Simulation summary

Within r2SCAN+rVV10, the (0001) surface of Ta2O3(SeO4)2 (R-3m) (ending in O over Se, from the bulk band edges) is found to have an electron affinity of 6.16 eV.
Within r2SCAN, the (001) face of Ba₄O₁₅Sn₅Sr (P4/mmm) (BaO termination above SnO₂, BaO, SnO₂ and SrO, from the bulk band edges) is found to have an electron affinity of 2.28 eV.
Within r2SCAN, the (001) surface of BaPd2O3 (I41/amd) (ending in half a plane of Pd over BaO3, from the bulk band edges) is found to have an electron affinity of 2.87 eV.
The (111) face of CsCl-type strontium sulphide (a half-occupied layer of S termination above Sr, from the bulk band edges) was studied in HSE06, where its electron affinity equals 2.08 eV.
The (010) surface of Pd2Se3 (Cmcm) (ending in 2 Se over Se, from the bulk band edges) was studied in r2SCAN+rVV10, where its electron affinity equals 4.65 eV.
The (011) face of Bi₂GeS₄ (Pnma) (S termination above BiS, from the bulk band edges) was studied in r2SCAN+rVV10, where its electron affinity equals 4.26 eV.
The (010) face of As₁₄Ba₃ (P2₁/c) (a half-occupied layer of BaAs₂ termination above As, As, As, Ba, As, 2 As, 2 As, As, Ba, As, As, As and BaAs₂, from the bulk band edges) was studied in HSE06, where its electron affinity equals 2.31 eV.
Within HSE06, the (100) surface of GaAlTeO6 (P42nm) (ending in 3 O over GaAlTe, from the bulk band edges) is found to have an electron affinity of 5.92 eV.
Within HSE06, the (11-20) face of Cl₁₂CoSc₇ (R-3) (Cl termination above Cl, from the bulk band edges) is found to have an electron affinity of 3.62 eV.
Within HSE06, the (11-20) face of ordered Ga₀.₅Al₀.₅P (R3m) (GaAlP₂ termination above GaAlP₂, from the bulk band edges) is found to have an electron affinity of 3.71 eV.
The (100) face of O₁₂TeW₃ (P1) (2 O termination above O and WTe, from the bulk band edges) was studied in r2SCAN, where its electron affinity equals 7.24 eV.
Within r2SCAN+rVV10, the (100) surface of Ba3Zr2S7 (I4/mmm) (ending in Ba3Zr2S7 over Ba3Zr2S7, from the bulk band edges) is found to have an electron affinity of 4.18 eV.
The (100) surface of Zn4Se3S (P-43m) (ending in half a plane of Zn over SeS, from the bulk band edges) was studied in r2SCAN, where its electron affinity equals 3.65 eV.
Within HSE06, the (011) face of F₁₂Ta₂V (P-1) (F termination above F and F, from the bulk band edges) is found to have an electron affinity of 3.80 eV.
Within HSE06, the (001) face of C₁₂H₆Li₂O₄ (dilithium naphthalenedicarboxylate) (P2₁/c) (H termination above O, from the bulk band edges) is found to have an electron affinity of 2.94 eV.
Within HSE06, the (0001) face of palmierite-type barium orthovanadate (Ba termination above 3 O, from the bulk band edges) is found to have an electron affinity of 0.05 eV.
Within HSE06, the (010) surface of KNbO3 (Amm2) (ending in half a plane of O over KNbO, from the bulk band edges) is found to have an electron affinity of 4.12 eV.
The (001) face of KCaBr₃ (potassium calcium bromide) (Pnma) (2 Br termination above Br, from the bulk band edges) was studied in r2SCAN+rVV10, where its electron affinity equals 1.85 eV.
Within HSE06, the (010) face of C₁₆H₁₄N₂O₄Pb (C2/c) (2 O termination above 2 H, from the bulk band edges) is found to have an electron affinity of 3.64 eV.
Within r2SCAN, the (110) face of stannite-type CZGS (a half-occupied layer of Cu₂S₂ termination above ZnGeS₂, from the bulk band edges) is found to have an electron affinity of 4.75 eV.
Within HSE06, the (001) surface of BaGe2P2 (P42mc) (ending in Ba over 2 Ge, from the bulk band edges) is found to have an electron affinity of 1.83 eV.
The (0001) surface of Ba3MgTa2O9 (P-3m1) (ending in half a plane of Mg over Ba, from the bulk band edges) was studied in r2SCAN, where its electron affinity equals 0.20 eV.
The (001) face of calcium titanate-type magnesium aluminum oxide (O termination above Al, from the bulk band edges) was studied in HSE06, where its electron affinity equals 1.13 eV.
The (100) face of Ca₂H₂O₅Si (Pbca) (H termination above O, O (out of SiO), Si (out of SiO), Ca, O, OH and O, from the bulk band edges) was studied in HSE06, where its electron affinity equals 0.51 eV.